| Crystal | System | Theory | Remark | Lower bound on the base-10 logarithm of the uptake rate on Cu(111) relative to ZrO2 at 150 °C | Lower bound on the base-10 logarithm of the uptake rate on Cu(111) relative to ZrO2 at 250 °C | Lower bound on the base-10 logarithm of the uptake rate on Cu(111) relative to ZrO2 at 350 °C | log10(uptake rate on Cu(111) / uptake rate on ZrO2) at 150 °C, upper limit | log10(uptake rate on Cu(111) / uptake rate on ZrO2) at 250 °C, upper limit | log10(uptake rate on Cu(111) / uptake rate on ZrO2) at 350 °C, upper limit |
|---|---|---|---|---|---|---|---|---|---|
| clean Cu(111) versus hydroxylated monoclinic ZrO2(-111) with bridging OH at 4.5 per nm² | initial uptake of bis(cyclopentadienyl)dimethylhafnium with no inhibitor, precursor at 10 Pa | transition-state theory on r2SCAN+rVV10 (no better than guessing on published processes) | this method missed its lab check on sticking probabilities; first steps on ideal surfaces, not a film's selectivity; the limits are for a further step that takes 1 s or no time; this approach missed its lab check on selectivity; uptake on Cu(111) may be too high | -7.4 | -8.1 | -6.9 | -2.6 | -2.9 | -2.6 |